W3Ge2Si4 (Cm), at 2 GPa by DFT (r2SCAN) → distance from Si to its farthest first-shell neighbor 2.699 Å, dilatation ΔV/V -0.899 %
Rb4Si2GeCS2 (Cm), +1.6% uniaxial strain along [100] by DFT-PBE → distance from Si to its farthest first-shell neighbor 1.816 Å, strain averaged over the two transverse directions -0.289 %
Si2GeO6 (C222), -1% biaxial strain in the (001) plane by DFT (LDA) → distance from Si to its farthest first-shell neighbor 1.611 Å, strain component in the direction normal to (001) 1.248 %
K2BaSi4 (Ima2), +0.75% biaxial strain in the (001) plane by DFT-PBE → distance from Si to its farthest first-shell neighbor 2.467 Å, strain component in the direction normal to (001) -0.653 %
ordered CoGe$_{0.5}$Si$_{0.5}$ (P2$_1$), uniaxial strain ε = +1% along [010] by DFT-PBE → distance from Si to its farthest first-shell neighbor 2.849 Å, strain averaged over the two transverse directions -0.301 %
GeSiO4 (Cmmm), +2% uniaxial strain along [010] by DFT-PBE → distance from Si to its farthest first-shell neighbor 1.831 Å, strain averaged over the two transverse directions -0.130 %
orthorhombic NiSi (Pnma) by DFT-PBEsol → distance from Si to its farthest first-shell neighbor 2.663 Å
NbTi2Si6 (C222), +1.5% uniaxial strain along [010] by DFT-PBE → distance from Si to its farthest first-shell neighbor 3.314 Å, strain averaged over the two transverse directions -0.176 %
cerium nickel silicide (CeNiSi$_2$) (Cmcm) by DFT-PBE → distance from Si to its farthest first-shell neighbor 2.410 Å
hedenbergite (FeCaSi$_2$O$_6$), uniaxial strain ε = -2.25% along [001] by DFT (r2SCAN) → distance from Si to its farthest first-shell neighbor 1.678 Å, strain averaged over the two transverse directions 0.697 %
tantalum titanium vanadium silicide (TaTi$_2$VSi$_4$) (Pmm2), at a pressure of 16 GPa by DFT-PBEsol → distance from Si to its farthest first-shell neighbor 2.805 Å, dilatation ΔV/V -8.300 %
GeSi$_2$N$_4$ (Pm), uniaxial strain ε = +1.5% along [010] by DFT-PBEsol → distance from Si to its farthest first-shell neighbor 1.775 Å, strain averaged over the two transverse directions -0.294 %
lanthanum zirconium silicide (LaZr$_3$Si$_4$) (Pm), (001) in-plane biaxial strain of -2.25% by DFT (r2SCAN) → distance from Si to its farthest first-shell neighbor 3.239 Å, strain component in the direction normal to (001) 2.257 %
platinum palladium nickel silicide (PtPdNi$_2$Si$_4$) (Pm), (010) in-plane biaxial strain of -2.4% by DFT-PBE → distance from Si to its farthest first-shell neighbor 2.649 Å, strain component in the direction normal to (010) 3.515 %
HfSiO$_4$ (Cmmm), at a pressure of 3 GPa by DFT-PBEsol → distance from Si to its farthest first-shell neighbor 1.870 Å, dilatation ΔV/V -1.129 %
ordered Sn$_{0.5}$Si$_{0.5}$O$_2$ (C222$_1$), uniaxial strain ε = +1.6% along [100] by DFT-PBE → distance from Si to its farthest first-shell neighbor 1.643 Å, strain averaged over the two transverse directions -0.349 %